First-principles data

According to r²SCAN+U, MnHfO4 [P2/c] (at 600 K) has a median free path (heat carriers) of 2.0 nm, a median speed (heat carriers) of 2.5 km/s and a median lifetime (heat carriers) of 0.98 ps.
According to r²SCAN + spin-orbit coupling, TbPdAs [Pnma] (remark: The undoped crystal's own electrons and holes change the coefficient by 10 μV/K or more up to 10¹⁹ per cm³ at 300 K, up to 10²⁰ at 600 K and up to 10²⁰ at 900 K, and the second set's often at heavier doping and lower temperature too. Those values, of which some even have their sign reversed, hang on the overlap, and on giving electrons and holes the same relaxation time. r2SCAN can close a real gap. In the DFT code and without spin-orbit coupling, HSE06 gives these bands no gap) has a undoped conductivity over relaxation time (300 K) of 3.2 ×10¹⁸ per Ω m s, a undoped conductivity over relaxation time (600 K) of 7.5 ×10¹⁸ per Ω m s and a undoped conductivity over relaxation time (900 K) of 12 ×10¹⁸ per Ω m s.
According to r2SCAN meta-GGA, monoclinic DyMoO4F [No. 14] (remark: 4f levels left out) has an energy above hull of 0.0 meV/atom and a density of 5.82 g/cm³.
At the HSE06 hybrid DFT level, hexagonal sodium peroxide (Na2O2) [No. 189] shows an electronic permittivity of 2.29, a refractive index of 1.51, a birefringence of 0.175, a reflectance below the gap of 0.042 and an electronic polarisability of 3.48 Å³ per formula unit.
At the r2SCAN meta-GGA level, pseudowollastonite-type BaGeO3 [C2/c] (at 600 K) shows a lattice thermal conductivity of 1.3 W/(m K), an isotopically pure lattice thermal conductivity of 1.3 W/(m K), a lattice thermal conductivity in 100 nm grains of 1.1 W/(m K), a lattice thermal diffusivity of 0.63 mm²/s, an isochoric heat capacity of 2.10 MJ/(m³ K) and a heat capacity weighted anharmonic linewidth percent of frequency of 6.8.
According to r²SCAN + spin-orbit coupling, rhombohedral Mg3Si9B36C [No. 160] (remark: The undoped crystal's own electrons and holes change the coefficient by 10 μV/K or more up to 10¹⁸ per cm³ at 900 K, and the second set's often at heavier doping and lower temperature too. Those values hang on the gap, and on giving electrons and holes the same relaxation time. r2SCAN usually makes a gap too narrow. HSE06 gives these bands a gap of 1.64 eV) has a undoped Seebeck coefficient (600 K) of -473 μV/K and a undoped Seebeck coefficient (900 K) of -353 μV/K.
At the r²SCAN+U level, the O 1s core level of manganese metasilicate clinopyroxene shows a binding energy from the valence band top of 530.50 eV.
At the r2SCAN meta-GGA level, rhombohedral Mg2InVO6 [No. 146] shows a hole Frohlich coupling of 2.99, a hole polaron binding of 232 meV and a mean longitudinal polar phonon of 75 meV.
At the r2SCAN meta-GGA level, orthorhombic Mg3Se2S [No. 71] (calculated at 300 K) shows a frequency below which heat is carried (50%) of 53 cm-1 and a frequency below which heat is carried (90%) of 142 cm-1.
At the r²SCAN + spin-orbit coupling level, free holes in tetragonal BaLa2ZnO5 [No. 140] shows a highest power factor over relaxation time (300 K) of 8.9 ×10¹⁰ W/(m K² s), a highest power factor over relaxation time (600 K) of 23 ×10¹⁰ W/(m K² s) and a highest power factor over relaxation time (900 K) of 31 ×10¹⁰ W/(m K² s).
According to HSE06 hybrid DFT, cubic perovskite strontium stannate has an electronic permittivity of 3.71, a refractive index of 1.93, a birefringence of 0.000, a reflectance below the gap of 0.100 and an electronic polarisability of 7.59 Å³ per formula unit.
According to r²SCAN+U, tetragonal ScZrMoO6 [No. 102] (calculated at 300 K) has a lattice thermal conductivity (a) of 5.9 W/(m K), a lattice thermal conductivity (b) of 5.9 W/(m K) and a lattice thermal conductivity (c) of 5.5 W/(m K).
According to r²SCAN+rVV10, orthorhombic Cs2CdTe2 [No. 72] (calculated at 300 K) has a median speed (heat carriers along the worst direction) of 0.85 km/s and a median lifetime (heat carriers along the worst direction) of 6.0 ps.
At the r2SCAN meta-GGA level, tetragonal Hf3Pd4Bi4 [No. 121] (remark: without LO-TO splitting) shows a top optical phonon of 182 cm⁻¹.
At the r²SCAN+rVV10 level, hexagonal W2Se3S [No. 187] (calculated at 300 K) shows a frequency below which heat is carried (50%) of 81 cm-1 and a frequency below which heat is carried (90%) of 127 cm-1.
According to HSE06 hybrid DFT, orthorhombic CsK2AuO2 [No. 62] has an electronic permittivity of 3.24, a refractive index of 1.80, a birefringence of 0.102, a reflectance below the gap of 0.082 and an electronic polarisability of 14.6 Å³ per formula unit.